First-principles data

compound, symmetry, system, method, remark, result
Ga2Al2PSb3, "Cm, #8", "(010) slab, 4.2 Å slab", GGA-PBEsol, -, CBM depth below vacuum 3.8 eV
HfZrPtTe6, "P3m1, #156", "neutral point defect V_Zr, 36-atom supercell, referenced to the pure elements", PET-OMat-S (machine-learned potential), doubtful: it includes the strain energy of another functional's geometry, E_f 4.2 eV
SrCuBiS3, "P2_1/m, #11", "(010) slab, 7.9 Å slab", HSE06 hybrid DFT, doubtful: it includes the strain energy of another functional's geometry, specific surface energy 0.5 J m⁻²
PtNi5, "P4/mmm, #123", "(101) slab, 12.5 Å slab", HSE06 hybrid DFT, -, magnetic moment 0.8 μB per atom
MgCoF5, "C2/c, #15", "neutral point defect V_Mg, 28-atom supercell, referenced to the pure elements", GGA-PBEsol, not the ground state; doubtful, E_f 8.6 eV
RbLiTe, "P4/nmm, #129", "neutral point defect V_Te, supercell size: 48 atoms", HSE06 hybrid DFT, doubtful, computed HOMO-LUMO energy gap ΔEHL 1.208 eV
Cd2HgSSe2, I-4m2, "(100) surface, 4.3 Å film", TASK, -, CBM depth below vacuum 3.2 eV
thortveitite (Sc2Si2O7), "C2/m, #12", -, LC-ωPBE, -, computed largest energy gap near the Fermi level 12.21 eV; computed HOMO-LUMO energy gap ΔEHL 12.21 eV
Sr2PdCuAs2, "P-6m2, #187", "neutral point defect Pd_Cu, supercell size: 24 atoms", r2SCAN meta-GGA, -, average outward relaxation of the first-neighbor shell around the defect 0.068 angstrom; maximum displacement of a host atom from its unrelaxed position 0.068 angstrom
Pd2Sn, Pnma, "Bi substituting for Sn, 1 in 8", DFT-LDA, -, density of states within about 0.4 eV of the Fermi energy 0.392 states/eV per atom
La2AuZnSi2, "P-6m2, #187", "neutral point defect V_Au, 24-atom supercell, referenced to the pure elements", TM, doubtful: it includes the strain energy of another functional's geometry, E_f 2.0 eV
Ag, Fm-3m, "Nb substituting for Ag, 1 in 27", r2SCAN meta-GGA, doubtful, density of states within about 0.4 eV of the Fermi energy 0.437 states/eV per atom
AgCoF4, "Cmmm, #65", "point defect Ir_Co, site fraction 1/4", HSE06 hybrid DFT, not the ground state, cell spin magnetic moment 12 Bohr magnetons; largest single-site spin moment (m_max) 3.250 Bohr magnetons
WFe5Al4, P4/mmm, -, PET-OMat-S (machine-learned potential), -, lowest zone-center optical phonon frequency (negative if imaginary) 82.30 cm⁻¹
RbK3Na2Li2Te4, "Fmm2, #42", -, WC, -, electron effective mass m* 0.23 m_0
Mg2HfIn, "P4/mmm, #123", "neutral point defect In_Mg, supercell size: 32 atoms", r2SCAN meta-GGA, -, average outward relaxation of the first-neighbor shell around the defect 0.007 angstrom; maximum displacement of a host atom from its unrelaxed position 0.064 angstrom
K2NaAg3C6N6, "P-31m, #162", "neutral point defect Na_Ag, supercell size: 36 atoms", r²SCAN+rVV10, -, computed largest energy gap near the Fermi level 2.713 eV; computed HOMO-LUMO energy gap ΔEHL 2.713 eV
Ni5Si, "Pmmn, #59", "(010) slab, 10.9 Å slab", HSE03, "doubtful: the cells may be in different spin or electronic states, so their differences needn't come from the stated change", magnetic moment 0.5 μB per atom
Ac3O4I, "P4/mmm, #123", -, r²SCAN+D3(BJ)-ATM, -, computed largest energy gap near the Fermi level 3.223 eV; computed HOMO-LUMO energy gap ΔEHL 3.223 eV
Ba4LaSn3O12, "Im-3m, #229", -, r2SCAN meta-GGA, -, density of states within about 0.4 eV of the Fermi energy 0.630 states/eV per atom
Cs2TaBr4I2, "I4/mmm, #139", -, MS2, -, density of states within about 0.4 eV of the Fermi energy 0.799 states/eV per atom
TaAu, -, "(101)-oriented film, parent-cubic {111} orientation, thickness of about 12 Å, with replacement of the outermost tantalum by vanadium", GAM, -, density of states within about 0.2 eV of the Fermi energy 0.868 states/eV per atom; spin polarization near the Fermi level 17.40 %; largest single-site spin moment (m_max) 2.552 Bohr magnetons
MgHfPt2Sb2, "Fdd2, #43", "neutral point defect Hf_Pt, supercell size: 24 atoms", TPSSh, -, computed HOMO-LUMO energy gap ΔEHL 0.000 eV
GaAlAsSb, "Cm, #8", "(010) slab, 13.3 Å slab", MS1, -, density of states within about 0.2 eV of the Fermi energy 0.337 states/eV per atom
MnFe2Ni3, "P4/mmm, #123", "(101) slab, 4.8 Å slab", DFT-LDA, -, density of states within about 0.2 eV of the Fermi energy 1.097 states/eV per atom; spin polarization near the Fermi level -41.97 %; largest single-site spin moment (m_max) 3.302 Bohr magnetons
Ti2Al3, -, "(100) film, about 8 Å thick ({110} on the underlying cubic axes), with Si for the outermost Al", HSE06 hybrid DFT, -, electron work function 3.9 eV
Ruddlesden-Popper Ba2SnO4, "I4/mmm, #139", "point defect As_O (next to 1 Sn), site fraction 1/20", HSE06 hybrid DFT, -, cell spin magnetic moment 1 Bohr magnetons; largest single-site spin moment (m_max) 0.473 Bohr magnetons
WMo3, "Fm-3m, #225", -, r2SCAN meta-GGA, -, a 6.318 angstrom; ρ_calc 12.43 g/cc; average distance from each atom to its closest neighbor 2.736 angstrom; mean Mo–neighbor distance (8 nearest neighbors) 2.736 angstrom
Ba2CaAu, "R3m, #160", -, HISS, -, computed band gap Eg 0.0 eV
YbCeSe3, "Cmcm, #63", -, MS0, -, density of states within about 0.2 eV of the Fermi energy 1.754 states/eV per atom
IrSn, "P-3m1, #164", "point defect Pt_Ir, site fraction 1/18", r2SCAN meta-GGA, -, density of states within about 0.4 eV of the Fermi energy 0.388 states/eV per atom
Li2ClBr, "I-42d, #122", "point defect Te_Cl, site fraction 1/8", r2SCAN meta-GGA, -, a 5.651 angstrom; c-axis length 11.59 angstrom; mean dopant–neighbour distance over the 4 closest atoms 2.742 angstrom; atomic volume change ΔΩ/Ω0 3.211 %